First-principles data

crystal	space group	system	theory	result
LaZn2In	Pmma	Ge substituting for In, 1 in 8	BEEF-vdW	DOS within ~0.4 eV of EF 0.543 states/eV per atom
InPtTh	No. 189	neutral vacancy on the Th sublattice, 27-atom cell, μi = μi(pure element)	DFT-PBEsol	defect formation energy 3.32 eV
Y3Au4Ga2	C2/m	-	DFT-r2SCAN	DOS within ~0.2 eV of EF 0.474 states/eV per atom
CoNiCu3Al5	P4mm	(110) surface, 4.1 Å film	DFT-HSE06	net magnetic moment μ 0.19 μB/atom
Al₄Ni₅Zr	No. 123	-	r²SCAN+rVV10	calculated Eg 0.00 eV
W2S3	P21/m	-	DFT-PBEsol	enthalpy of formation -0.62 eV atom⁻¹
Ir₂Rh₃	No. 11	-	DFT-r2SCAN	minimum atomic pair distance r_min 2.676 angstrom
Ag₂La₂O₅	No. 12	Ag-site Zn, 1/8 substitution	DFT-PBEsol	DOS within ~0.4 eV of EF 0.192 states/eV per atom
O₆Sc₂SrTi	No. 31	-	DFT-HSE06	a-axis lattice constant 7.842 angstrom; length of lattice vector b 5.639 angstrom; lattice constant c 5.358 angstrom
Cu2In2Sb	C2/m	(100) surface, 12.8 Å film	DFT-PBEsol	calculated Eg 0.00 eV
CdInSSb(112̄0) slab	No. 160	d_slab = 8.8 Å	MACE-MPA-0+D3(BJ) (machine-learned potential)	surface energy 0.44 J/m2
C₂Co₆GaMg	No. 225	neutral Co on the Mg site, 40-site supercell	HSEsol	DOS within ~0.4 eV of EF 0.256 states/eV per atom; spin polarization ratio near the Fermi energy 0.62 %; largest local spin magnetic moment μ_spin 2.487 μB